Compound	Space group	Theory	E_surf [J m⁻²]
(10-14) NaBiTe2 surface	R-3m	r2SCAN+rVV10	0.35